Computed values

- Zr₆InC(112̄0) slab (R3̄, rhombohedral), film 8.5 angstroms in thickness: DFT (r2SCAN) surface energy σ 1.75 J/m²
- KICl₂(001) slab (C2/c, monoclinic), film 17.3 angstroms in thickness: SG4 E_vac − E_VBM 6.19 eV